Calculated properties

Compound	Space group	Method	avg. distance from Hf to its 3 NNs [Å]
Hf3Zr3N4	Cm, monoclinic	DFT-PBEsol	2.213